Formula, Case, Theory, Remark, Result
amorphous WO3 with 4.1 OH/nm² (model of the native oxide on W), "reaction C5H13O3Si* + H2 → C5H14O3Si + H* at a full inhibitor layer of trimethoxy(propyl)silane (bound by Si(nPr)(OMe)3 + H* → SiC5H13O2* + CH4O; 2.0 per nm²), 1.46 nm² cell, gas at 10 Pa", transition-state theory on rev-vdW-DF2//r2SCAN+rVV10, r2SCAN+rVV10 missed its lab check on layers' densities and losses; one patch of a glass that a learned potential made; the adsorbed and transition states count from slightly different forms of the surface; the reference surface relaxed to a lower form, Arrhenius activation energy referenced to the adsorbed state at 250 °C 2.02 eV; log10(k/s⁻¹) from the adsorbed state at 250 °C -9.4
bare (100) face of TiN, "reaction [C4H9S]* + GaMe3 → Me* + [C4H9S]GaMe2 (GaMe3 = trimethylgallium) at a full inhibitor layer of butanethiol (bound by BuSH → C4H9S* + ½ H2; 5.6 per nm²), 1.78 nm² cell, gas at 10 Pa", transition-state theory on rev-vdW-DF2//r2SCAN+rVV10, not checked against measurements; in the adsorbed product the ligand only bridges to the surface; the reference layer relaxed to a lower form; the separated products may be too high; with estimated vibrations, Arrhenius activation energy for product desorption into the gas phase at 250 °C 0.82 eV; decadic logarithm of the rate constant for release of the gaseous product from the surface in s⁻¹ at 250 °C 12.5
amorphous Al2O3 with 7.2 OH per nm², "reaction C11H19O2* + H2 → Hthd + H* at a full inhibitor layer of 2,2,6,6-tetramethyl-3,5-heptanedione (enol) (bound by Hthd + OH* → C11H19O2* + H2O; 1.8 per nm²), 1.11 nm² cell, gas at 10 Pa", transition-state theory on r2SCAN+rVV10, this method missed its lab check on layers' densities and losses; a higher saddle may lie on the way; crowded by its periodic images; one patch of a glass that a learned potential made; the slab has a lower form, "Arrhenius activation energy referenced to the adsorbed state at 250 °C 1.91 eV; log10 of the forward prefactor in s⁻¹ at 250 °C, with the adsorbed state as the initial state 11.0; log10(k/s⁻¹) from the adsorbed state at 250 °C -7.4; log10 of the reaction probability at 250 °C -21.3"
bare copper(110), "MoCl5 adsorbed on a full inhibitor layer of aniline (bound by aniline → C6H6N* + ½ H2; 3.7 per nm²), less one molecule per cell,, 1.08 nm² cell", transition-state theory on rev-vdW-DF2//r2SCAN+rVV10, not checked against measurements; with estimated vibrations, "Arrhenius activation energy E_a,des for desorption of the intact molecule, T = 400 °C 2.91 eV; common logarithm of k_des in s⁻¹ for the molecularly adsorbed species leaving intact at 250 °C -9.8; common logarithm of k_des in s⁻¹ for the molecularly adsorbed species leaving intact at 400 °C -3.5; common logarithm of k_des in s⁻¹ for the molecularly adsorbed species leaving intact at 550 °C 0.5"
Si(100)-(2×1) surface with one OH and one H per dimer and all OH groups aligned on one side of the row, "reaction Ru(tmm)(CO)3 → Ru(tmm)(CO)2* + CO (Ru(tmm)(CO)3 = tricarbonyl(trimethylenemethane)ruthenium) at a full inhibitor layer of (dimethylamino)trimethylsilane (bound by SiMe3(NMe2) + H* → SiC3H9* + C2H7N; 3.4 per nm²), 1.18 nm² cell, gas at 10 Pa", transition-state theory on r2SCAN+rVV10, "not checked against measurements; a surface atom is drawn up, over an unknown barrier; from a constrained structure, not a true saddle; its electronic state is in doubt; other bonds change too; with estimated vibrations", "Arrhenius activation energy referenced to the adsorbed state at 250 °C 5.79 eV; log10 of the forward prefactor in s⁻¹ at 250 °C, with the adsorbed state as the initial state 13.3; log10(k/s⁻¹) from the adsorbed state at 250 °C -42.5; log10 of the reaction probability at 250 °C -57.3"
"Ru(0001), with a quarter layer of O in hcp hollows (2×2)", "MoCl5 adsorbed on a full inhibitor layer of aniline (bound by aniline → C6H6N* + ½ H2; 4.0 per nm²), 1.76 nm² cell", r2SCAN+rVV10, "the adsorbed precursor is ionized, so this holds only at about one per cell", shortest distance from the molecule's Cl to an inhibitor's H 2.61 angstrom; precursor Mo height relative to the top of the undisturbed layer (highest heavy atom) 1.2 angstrom; Bader net charge of the adsorbate -0.84 e
"native oxide of Co metal (wurtzite CoO(0001) model, 5.7 bridging OH groups per nm²)", "reaction O-H* + Hf(NMe2)4 → O-Hf(NMe2)3* + HNMe2 (Hf(NMe2)4 = tetrakis(dimethylamido)hafnium) at a full inhibitor layer of (dimethylamino)trimethylsilane (bound by SiMe3(NMe2) + H* → SiC3H9* + C2H7N; 2.8 per nm²), less one molecule per cell,, 1.40 nm² cell", optB88-vdW//r2SCAN+rVV10, not checked against measurements; this method nearly closes the oxide's gap, "E_TS relative to the separated reactants -0.61 eV; activation energy E_a referenced to the adsorbed state 0.06 eV; reaction energy to the adsorbed products, relative to the separated reactants -1.49 eV; overall reaction energy, separated reactants to separated products -1.22 eV"
bare rhodium(111), "bis(ethylcyclopentadienyl)ruthenium adsorbed on a full inhibitor layer of aniline (bound by aniline → C6H6N* + ½ H2; 3.0 per nm²), 0.99 nm² cell", transition-state theory on rev-vdW-DF2//r2SCAN+rVV10, not checked against measurements; crowded by its periodic images; its electronic state is in doubt; r2SCAN+rVV10's magnetism here may be an artefact; with estimated vibrations, "Arrhenius activation energy E_a,des for desorption of the intact molecule, T = 250 °C 0.95 eV; common logarithm of k_des in s⁻¹ for the molecularly adsorbed species leaving intact at 150 °C 6.9; common logarithm of k_des in s⁻¹ for the molecularly adsorbed species leaving intact at 250 °C 9.1; common logarithm of k_des in s⁻¹ for the molecularly adsorbed species leaving intact at 350 °C 10.5"